BaAg₂Au [R3m] | r²SCAN | elastic constant (C11) 92.7 GPa | elastic constant (C12) 45.5 GPa | elastic constant (C13) 27.1 GPa | elastic constant (C33) 65.1 GPa | elastic constant (C44) 16.7 GPa | elastic constant (C14) 7.9 GPa
Y₄AuSe₃ [Cmmm] | r²SCAN | elastic constant (C44) 23.6 GPa | elastic constant (C55) 64.9 GPa | elastic constant (C66) 26.2 GPa